With r2SCAN+rVV10, we obtain for K2PtS2 (space group Immm) a density of 4.74 g/cm³, an energy above the convex hull of competing phases of -120 meV per atom and an E_coh per atom of 3.94 eV/atom. With r2SCAN meta-GGA, we obtain for Zr5TiN6 (space group C2/m) (spin polarisation off) a density of 6.97 g/cm³, an E_coh per atom of 7.06 eV/atom and a total DOS at the Fermi energy of 0.353 per eV per atom. Calculations on ZnSb2 (space group Pna21) with r2SCAN meta-GGA yield a density of 5.49 g/cm³, an energy above the convex hull of competing phases of 10 meV per atom and an E_coh per atom of 2.27 eV/atom. With r2SCAN+rVV10, we obtain for In4GeS8 (space group F-43m) a density of 4.48 g/cm³, an energy above the convex hull of competing phases of 114 meV per atom, an E_coh per atom of 3.59 eV/atom and a total DOS at the Fermi energy of 0.12 per eV per atom. With r2SCAN meta-GGA, we obtain for ScHf4N4 (space group I4/m) a density of 11.66 g/cm³, an energy above the convex hull of competing phases of 77 meV per atom, an E_coh per atom of 7.16 eV/atom and a total DOS at the Fermi energy of 0.32 per eV per atom. With r2SCAN meta-GGA, we obtain for Rb4CaO3 (space group Cc) a density of 3.99 g/cm³, an energy above the convex hull of competing phases of 63 meV per atom and an E_coh per atom of 3.24 eV/atom. With r2SCAN meta-GGA, we obtain for ZnPt4S5 (space group I-4m2) a density of 8.86 g/cm³, an energy above the convex hull of competing phases of 43 meV per atom and an E_coh per atom of 4.49 eV/atom. Calculations on BaMg2BiSb (space group Pnma) with r2SCAN meta-GGA yield a density of 5.27 g/cm³, an energy above the convex hull of competing phases of 37 meV per atom and an E_coh per atom of 2.90 eV/atom.